Crystal, Space group, Case, Functional, Work function [eV]
CdSnSb2, P21/c, (001) surface, r2SCAN+rVV10, 4.52
WPt3 (001) surface, I4/mmm, -, DFT (r2SCAN), 4.54
CoNi6Ga (101) surface, P4/mmm, -, DFT (r2SCAN), 4.60
LaCd2, P6/mmm, (10-12) surface, DFT (r2SCAN), 3.15
Ga2Sb2S, P-6m2, (11-23) surface, r2SCAN+rVV10, 4.66
Zr2Ir3Pt3 (111) surface, Pmmm, -, DFT (r2SCAN), 4.47
Ta2ReSi (210) surface, P42/nbc, -, DFT (r2SCAN), 4.39
LiTi2Te4 (10-14) surface, R-3m, -, r2SCAN+rVV10, 4.99
Cr2Mn (11-21) surface, P-3m1, -, r2SCAN+rVV10, 3.90
La4Mn3AlSi4B12 (120) surface, C222, -, DFT (r2SCAN), 3.78
MnFeSn (110) surface, Pnma, -, DFT (r2SCAN), 4.24
V2Mn2C3, R-3m, (10-14) surface, DFT (r2SCAN), 4.02